{"formula": "Ag2InGaSeTe3", "sg": "P1", "case": "at 4 gigapascals", "xc": "r2SCAN+D3(BJ)", "theoretical minimum direct band gap [eV]": 0.825}
{"formula": "antiperovskite Sr3SnO", "sg": "Pm-3m", "xc": "PBEsol", "volume per atom [Å³ per atom]": 26.4}
{"formula": "Nb2MoO8", "sg": "P1", "case": "+2.4% biaxial strain parallel to (001), zero out-of-plane strain", "xc": "r2SCAN", "E(ε) − E(0) [meV atom⁻¹]": 12.66, "⟨σ∥⟩ (tension positive) [GPa]": 5.476}
{"formula": "SrAg2Zn", "sg": "R3m", "xc": "AM05", "volume per atom [Å³ per atom]": 23.8}
{"formula": "Ag2ZnIn", "sg": "I-4m2", "xc": "SOGGA11", "near-Fermi-level density of states (DOS, window half-width ≈ 0.2 eV) [states/eV per atom]": 0.338, "mean Fermi speed [10⁵ m/s]": 9.241}
{"formula": "Ru4PdSi5", "sg": "P4/mmm", "xc": "PET-MAD-S 1.6 (machine-learned potential)", "incompressibility [GPa]": 208}
{"formula": "SrCu4P2", "sg": "R-3m", "xc": "MACE-MPA-0 (machine-learned potential)", "formation energy per atom [eV per atom]": -0.40}
{"formula": "KCdSb", "sg": "P63/mmc", "xc": "PET-OMat-S (machine-learned potential)", "incompressibility [GPa]": 20}